Simulation summary

ZnAu2Mn (110) in Fm-3m, film 4.4 angstroms in thickness / GGA-PBEsol / magnetization M 1.10 Bohr magnetons per atom
Cu3AsS4 in P-43m, tungsten dopant on an arsenic site, 1 in every 4 substituted / r2SCAN meta-GGA / lattice parameter a 5.272 Å / average distance from the dopant site to its 4 nearest neighbors 2.237 Å / per-atom volume change ΔV/V0 0.704 %
TlMoOCl4 in C2, freestanding sheet, 1-layer-thick film / HSE12s / largest local spin magnetic moment μ_spin 0.510 μ_B
BiSb3S3Te3, sheet / HSE06 hybrid DFT (remark: doubtful) / valence band maximum below the vacuum level 5.44 eV
ErSeI in Pmmn, freestanding sheet, 2-layer stack / HISS (remark: not the ground state) / largest local spin magnetic moment μ_spin 3.000 μ_B
Tl2ZnSiTe4 in I-42m, (100) surface, 8.3 Å film / HSE06 hybrid DFT / calculated energy band gap 1.31 eV
SnCdCs2Te4 in I-42m / GGA-PBEsol / average volume per atom 37.9 Å3/atom
CuIr (100) in C2/m, film 4.3 angstroms in thickness / GGA-PBEsol / E_surf 2.09 J/m2
ZnZr2Si (010) in Amm2, film 7.6 angstroms in thickness / DFT-LDA / density of electronic states g(E) within roughly 0.2 eV on either side of the Fermi level 0.894 states/eV per atom
In7P2As3Sb2 in Cm, aluminum dopant on an indium site (site 1 of 7), 1 in every 21 substituted / optB86b-vdW / calculated gap between the highest occupied and lowest unoccupied levels 0.000 eV
Sc5Ga2N7 in C2/m / HSE06 hybrid DFT / calculated lowest direct band-gap energy E_dir 2.271 eV
MgBeHg4S6 in Cm / TPSS / formation enthalpy -0.48 eV atom⁻¹
AgPt9Y2 in P4/mmm, neutral vacant platinum site (site 4 of 4), supercell size: 24 atoms / rev-vdW-DF2 / density of electronic states g(E) within roughly 0.4 eV on either side of the Fermi level 0.773 states/eV per atom
InK3Br4 in I4/mmm / HSE06 hybrid DFT / lattice parameter a 6.667 Å / cell parameter along the c axis 13.37 Å / volumetric mass density 3.083 g/cm3 / mean nearest-neighbor separation 3.329 Å / min. internuclear distance 3.323 Å
Ni2Pd (10-10) in P-3m1, film 9.0 angstroms in thickness / MEAM (force field) / E_surf 1.60 J/m2
CeBr3 (10-10) in P63/m, film 13.8 angstroms in thickness / GGA-PBEsol / CBM depth below vacuum 4.94 eV